{"formula": "ordered Sn0.2Si0.1Ge0.7C", "sg": "C2", "xc": "r²SCAN", "hole mass (harmonic mean over directions) [m_e]": 0.351}
{"formula": "SnCoNa2O4", "sg": "C2/m", "xc": "r2SCAN+rVV10", "remark": "doubtful", "hole mass (harmonic mean over directions) [m_e]": 5.728}
{"formula": "cubic perovskite silver niobate", "xc": "r²SCAN", "hole mass (harmonic mean over directions) [m_e]": 1.642}
{"formula": "GeBi2Te4", "case": "two-dimensional crystal, +2% uniaxial strain along the shortest lattice vector", "xc": "r²SCAN", "hole mass (harmonic mean over directions) [m_e]": 0.528, "energy relative to the unstrained cell [meV/atom]": 2.088, "uniaxial stress, positive in tension [N/m]": 1.508}
{"formula": "Li2MnCl4", "sg": "Fmmm", "case": "+1.5% biaxial strain in the (001) plane", "xc": "PBEsol", "remark": "doubtful", "hole mass (harmonic mean over directions) [m_e]": 3.266}
{"formula": "ordered NaBr0.75Cl0.25", "sg": "Pm-3m", "case": "under biaxial strain of +2% in the (001) plane", "xc": "r²SCAN", "hole mass (harmonic mean over directions) [m_e]": 1.131, "energy relative to the unstrained cell [meV/atom]": 3.400, "mean in-plane stress, positive in tension [GPa]": 1.069}
{"formula": "Sn2TiSi3O12", "sg": "P2", "case": "under biaxial strain of +2% in the (100) plane", "xc": "PBEsol", "remark": "doubtful", "hole mass (harmonic mean over directions) [m_e]": 5.792}
{"formula": "PbSiC2", "sg": "P3m1", "xc": "PBE", "hole mass (harmonic mean over directions) [m_e]": 0.316}
{"formula": "ordered Sr0.5Ca0.5TiO3", "sg": "P4mm", "xc": "LDA", "hole mass (harmonic mean over directions) [m_e]": 1.370}
{"formula": "α-tellurium dioxide", "sg": "P4_12_12", "case": "uniaxially strained by -2.4% along [110]", "xc": "PBEsol", "remark": "doubtful", "hole mass (harmonic mean over directions) [m_e]": 1.921}
{"formula": "demicheleite-(Br) (BiSBr)", "sg": "Pnma", "case": "+1.5% uniaxial strain along [010]", "xc": "LDA", "hole mass (harmonic mean over directions) [m_e]": 0.617, "energy relative to the unstrained cell [meV/atom]": 0.854, "uniaxial stress, positive in tension [GPa]": 0.695}
{"formula": "InGaAl2S6", "sg": "Pm", "xc": "PBE+D3(BJ)", "hole mass (harmonic mean over directions) [m_e]": 0.963}
{"formula": "Be2KBO3Cl2", "sg": "R32", "xc": "PBEsol+D3(BJ)", "hole mass (harmonic mean over directions) [m_e]": 2.071}
{"formula": "ordered Ge0.5Sn0.5O", "sg": "Imma", "xc": "AM05", "remark": "doubtful", "hole mass (harmonic mean over directions) [m_e]": 1.371}
{"formula": "ordered In0.75Ga0.25Se0.5S0.5", "sg": "R3m", "case": "-1.5% equibiaxial strain in (0001), other strain components zero", "xc": "PBE+D3(BJ)", "hole mass (harmonic mean over directions) [m_e]": 0.261}
{"formula": "sodium alanate", "sg": "P4_2/nmc", "xc": "AM05", "hole mass (harmonic mean over directions) [m_e]": 1.121}
{"formula": "Li2HOCl", "sg": "Pnma", "case": "under biaxial strain of +1.2% in the (001) plane", "xc": "PBEsol", "remark": "doubtful", "hole mass (harmonic mean over directions) [m_e]": 4.842}
{"formula": "Hf2SnPbO6", "sg": "P4/mmm", "xc": "PBEsol", "remark": "doubtful", "hole mass (harmonic mean over directions) [m_e]": 0.419}
{"formula": "cesium strontium chloride", "sg": "P1", "case": "fixed CsSrBr3 cell", "xc": "PBE", "remark": "doubtful", "hole mass (harmonic mean over directions) [m_e]": 3.247}
{"formula": "ordered GaTe0.25Se0.25S0.5", "case": "two-dimensional crystal, both in-plane lattice constants changed by +1%", "xc": "PBEsol", "hole mass (harmonic mean over directions) [m_e]": 0.203, "energy relative to the unstrained cell [meV/atom]": 1.477, "mean in-plane stress, positive in tension [N/m]": 0.882}
{"formula": "TiAl2SrO6", "sg": "I-42m", "xc": "PBE", "hole mass (harmonic mean over directions) [m_e]": 1.034}
{"formula": "ordered In0.75Ga0.25Se", "sg": "Cm", "xc": "PBE+D3", "hole mass (harmonic mean over directions) [m_e]": 0.121}
{"formula": "lanthanum aluminate", "sg": "I4/mcm", "case": "[110], [001] shear strain component = +3%", "xc": "r²SCAN", "remark": "doubtful", "hole mass (harmonic mean over directions) [m_e]": 1.049}
{"formula": "ordered Ba0.5Sr0.5HfO3", "sg": "P4/mmm", "case": "uniaxially strained by -1% along [001]", "xc": "AM05", "remark": "doubtful", "hole mass (harmonic mean over directions) [m_e]": 1.201}